Compound, Space group, System, Method, Remark, Result
ordered ZnSe0.5Te0.5, "R3m, No. 160", "+1.5% biaxial strain in (0001), no Poisson relaxation", PBEsol, -, softest optical mode frequency at q = 0 (negative if unstable) 45.31 cm-1
NaBiO3, C2/m, -, PBEsol, doubtful, "relative permittivity ε_r (electronic contribution, averaged over directions) 4.248; zero-frequency electronic refractive index (directional average) 2.061"
ordered Ga0.5Al0.5As0.5Sb0.5, "R3m, No. 160", -, SevenNet-l3i5+D3(BJ) (machine-learned potential), -, softest optical mode frequency at q = 0 (negative if unstable) 59.03 cm-1
La2RuCuSb4, P-4m2, +1% biaxial strain in the (100) plane, PBE, -, unit-cell edge length c 10.34 Å; mass per unit volume 7.494 g/cm^3; mean nearest-neighbour distance 2.951 Å; shortest center-to-vertex distance in the Sb coordination polyhedron 2.646 Å; longest Sb bond length in the first coordination shell 3.436 Å; out-of-plane strain ε_⊥ for the (100) orientation -0.984 %